In the lab, TiO2 (rutile, P42/mnm) shows an electron affinity of 4 eV (single crystal, derived from Au barrier height, assuming effective mass 9 m0, Au Schottky barrier). When the (001) surface of TiO2(B) (space group C2/m) (6.3 Å film) is calculated with GGA-PBEsol, the E_vac − E_CBM is 4.40 eV. We ran PBEsol+D3 on rocksalt barium selenide (space group No. 225) and found that its longitudinal wave velocity of the polycrystalline aggregate is 3.721 km/s, its v_t (polycrystal) is 2.106 km/s and its θ_D from the mean sound velocity is 213.9 K. We ran GGA-PBE on In4Al4P4SbAs3 (space group R3m) and found that its cell volume per atom is 25.7 Å³ per atom. We ran GGA-PBEsol on Hf_W in CNNbW (space group No. 25) ((010) biaxial strain ε_∥ = -4.5% (ordered-cell indexing), 1 of 8 sublattice sites) (remark: doubtful) and found that its energy of substitution is -0.63 eV. We ran GGA-PBE on ordered Mg₀.₅Zn₀.₅Se (space group No. 156) and found that its effective mass of electrons is 0.14 mₑ. As measured, MoN (phase not stated) has a formation enthalpy of -17 kcal/mol, or -0.369 eV/atom. When molybdenum mononitride (space group No. 194) is calculated with GGA-PBE (remark: doubtful: it includes the strain energy of another functional's geometry), the formation energy per atom is -0.43 eV atom⁻¹. We ran GGA-PBE on CdGaInSe₄ (space group No. 82) and found that its hole eff. mass (directional harmonic avg.) is 0.300 mₑ, its shear modulus (VRH average) is 16.53 GPa, its polycrystalline Young's modulus (Hill) is 41.45 GPa, its elastic stiffness c11 is 41.36 GPa, its elastic stiffness c12 is 21.67 GPa and its elastic stiffness c13 is 21.02 GPa. We ran GGA-PBE on the Ga₂NP(100) surface (space group No. 31) (5.2 Å thick film) and found that its E_vac − E_CBM is 3.88 eV. When Mo₂O₉W (space group No. 65) is calculated with r²SCAN, the cell volume per atom is 14.9 Å³ per atom. In the lab, Hf0.5Ti0.5O2 (Pbcn) shows a static permittivity of 33.3 (ceramic, quenched (high) form). We ran GGA-PBEsol on ordered Hf₀.₅Ti₀.₅O₂ (space group No. 11) and found that its static dielectric constant is 24.1. When HfN₈Ti₆Zr (space group No. 10) is calculated with r²SCAN, the density ρ is 6.866 g/cm3, the avg. NN distance r_NN is 2.147 angstrom, the length of lattice vector a is 5.302 angstrom, the unit-cell parameter b is 3.061 angstrom, the lattice constant c is 10.12 angstrom and the cell angle beta (conventional cell) is 99.98 °. When the Au₃BiIn₂(010) surface (space group No. 12) (8.1 Å thick film) is calculated with GGA-PBE, the work function φ is 4.14 eV. We ran PET-MAD-S 1.6+D3(BJ) (machine-learned potential) on 2H-SSeW and found that its formation energy per atom is -0.81 eV atom⁻¹. We ran PET-OMat-S (machine-learned potential) on Ti3Co3GeSi2 (space group P-62m) and found that its bulk modulus K is 171 GPa. When In0.5Al0.5N (alloy, wurtzite, P63mc) is measured, the optical gap is 2.56 eV (film, sputtered on sapphire, degenerate n-type 10^20-10^21 cm-3, Burstein-Moss shifted). We ran HSE06@PBE on the ordered In₀.₅Al₀.₅N(112̄0) surface (space group No. 156) (5.0 Å thick film) and found that its calculated lowest direct bandgap is 1.809 eV. We ran GGA-PBEsol on Cd2As3P (space group C2) and found that its formation energy per atom is -0.05 eV atom⁻¹.